Calculated properties

Calculations on a ZrNbCN(112̄0) slab (space group No. 160) (film 6.4 angstroms in thickness) with PBEsol yield a surface energy σ of 3.0 J m⁻². With PBE, we obtain for an In₂GaSb₃(010) slab (space group No. 44) (film 13.5 angstroms in thickness) (remark: doubtful: it includes the strain energy of another functional's geometry) a surface energy σ of 0.4 J m⁻². With SevenNet-0 (machine-learned potential), we obtain for a PtNiAl₂(100) slab (space group No. 31) (film 4.1 angstroms in thickness) a surface energy σ of 1.7 J m⁻². With r²SCAN+D3(BJ)-ATM, we obtain for a Na₃WMo₂O₆(100) slab (space group No. 12) (film 10.1 angstroms in thickness) (remark: doubtful: it includes the strain energy of another functional's geometry) a surface energy σ of 1.5 J m⁻². Calculations on the (100) surface of NiAl5 (space group Cmmm) (5.9 Å film) with revPBE (remark: doubtful: it includes the strain energy of another functional's geometry) yield a surface energy σ of 1.1 J m⁻². In experiments on ZrO2 (monoclinic, P21/c), the mean surface energy is 3.4 J/m² (surface enthalpy, anhydrous surface, averaged over facets, calorimetry on nanoparticles). Calculations on a m-zirconium oxide(010) slab (film 10.4 angstroms in thickness) with vdW-DF-cx (remark: doubtful: it includes the strain energy of another functional's geometry) yield a surface energy σ of 2.7 J m⁻². Calculations on a MnFeNi(112̄0) slab (space group No. 156) (film 3.6 angstroms in thickness) with MACE-MPA-0 (machine-learned potential) yield a surface energy σ of 2.3 J m⁻². With LDA, we obtain for an ordered Mg₀.₂₅Zn₀.₇₅O(112̄0) slab (space group No. 156) (film 8.0 angstroms in thickness) a surface energy σ of 1.3 J m⁻². Calculations on the (010) surface of BiSeI (space group Pnma) (8.4 Å film) with PBE+D3(BJ) (remark: doubtful: it includes the strain energy of another functional's geometry) yield a surface energy σ of 0.3 J m⁻². Calculations on a B31 nickel monosilicide(001) slab (film 13.8 angstroms in thickness) with PBE (remark: doubtful: it includes the strain energy of another functional's geometry) yield a surface energy σ of 1.9 J m⁻². Calculations on a MoNi(101) slab (space group No. 129) (film 10.9 angstroms in thickness) with PET-OMat-S (machine-learned potential) yield a surface energy σ of 2.6 J m⁻². With PET-OMat-S (machine-learned potential), we obtain for a HfTaC₂(110) slab (space group No. 123) (film 4.5 angstroms in thickness) a surface energy σ of 1.6 J m⁻². With r2SCAN, we obtain for a Heusler Ru₂FeSi(110) slab (film 4.2 angstroms in thickness) (remark: doubtful: it includes the strain energy of another functional's geometry) a surface energy σ of 2.5 J m⁻². In experiments on In (I4/mmm), the mean surface energy is 0.63 J/m² (generally measured just below the melting point). Calculations on a bcc indium metal(111) slab (film 8.8 angstroms in thickness) with r2SCAN (remark: doubtful: it includes the strain energy of another functional's geometry) yield a surface energy σ of 0.4 J m⁻². With PET-OMat-S (machine-learned potential), we obtain for a C54-titanium disilicide(010) slab (film 10.2 angstroms in thickness) a surface energy σ of 1.9 J m⁻². With PET-OMAD-S+D3(BJ) (machine-learned potential), we obtain for a (110)-oriented surface of CdTe (cadmium(II) telluride) (film 9.2 angstroms in thickness) a surface energy σ of 0.5 J m⁻². Calculations on a FeB-type titanium monosilicide(100) slab (film 13.1 angstroms in thickness) with PET-OMAD-S (machine-learned potential) yield a surface energy σ of 2.5 J m⁻². Calculations on a D019 Mg₀.₇₅Cd₀.₂₅(0001) slab (film 10.1 angstroms in thickness) with PET-OMat-S (machine-learned potential) yield a surface energy σ of 0.5 J m⁻². Calculations on the (100) surface of ZrGeO4 (space group Cmmm) (13.1 Å film) with PBE (remark: doubtful: it includes the strain energy of another functional's geometry) yield a surface energy σ of 0.7 J m⁻². Calculations on an YRu₂P₂(100) slab (space group No. 139) (film 10.0 angstroms in thickness) with AM05 (remark: doubtful: it includes the strain energy of another functional's geometry) yield a surface energy σ of 2.2 J m⁻². Calculations on a Cu₂NiSn(100) slab (space group No. 59) (film 4.3 angstroms in thickness) with PW91 (remark: doubtful: it includes the strain energy of another functional's geometry) yield a surface energy σ of 1.1 J m⁻². Calculations on an ordered Sn₀.₅Ge₀.₅O₂(010) slab (space group No. 65) (film 6.6 angstroms in thickness) with PBE+D3(BJ) (remark: doubtful: it includes the strain energy of another functional's geometry) yield a surface energy σ of 1.1 J m⁻². Calculations on a (001)-oriented surface of CsI (caesium iodide) (space group No. 225) (film 11.7 angstroms in thickness) with r2SCAN yield a surface energy σ of 0.1 J m⁻². With LDA, we obtain for a B1 barium monoxide(001) slab (film 11.2 angstroms in thickness) (remark: doubtful: it includes the strain energy of another functional's geometry) a surface energy σ of 0.4 J m⁻².